{"compound": "self-supporting (001)-cut sheet of tetragonal anatase (I41/amd) TiO2 made up of 6 layers of cations", "system": "relaxed in-plane lattice parameters, as-cut surface areas, clean surfaces", "method": "r2SCAN+rVV10", "remark": "not checked against measurements", "lower principal in-plane strain from the bulk's lattice (positive if tensile) [%]": -8.12, "higher principal in-plane strain from the bulk's lattice (positive if tensile) [%]": 1.05, "energy gained by relaxing the in-plane lattice [meV per cation]": 77.4}
{"compound": "bare copper(111)", "system": "reaction EtSH → SH* + C2H5* (EtSH = ethanethiol), in-plane cell area 0.88 nm²", "method": "rev-vdW-DF2//r2SCAN+rVV10", "remark": "not checked against measurements", "reaction energy to the adsorbed products, relative to the separated reactants [eV]": -0.64}
{"compound": "H loss from Ta(NH)I4* to give TaNI4* and H* on the N-terminated (10-11) facet of epsilon-TaN", "method": "rev-vdW-DF2", "remark": "this method puts whole depositions too far uphill", "surface reaction energy ΔE, each adsorbate in its own cell [eV]": -0.90}
{"compound": "solid Sn(C7H11N2)2 (C7H11N2 has SMILES CN(C)Cc1ccc[n-]1)", "system": "molecular crystal, space group P21/c, 4 formula units per primitive cell", "method": "r2SCAN-D4//rev-vdW-DF2", "remark": "the same calculation in rev-vdW-DF2 missed its lab check on differences between like compounds", "energy of sublimation in the static-lattice approximation [kJ/mol]": 121.6, "Δ_subH at 298 K (approximated by static Δ_subE − 2RT) [kJ/mol]": 116.6, "ΔE_disp (D4 part of the static sublimation energy) [kJ/mol]": 71.9}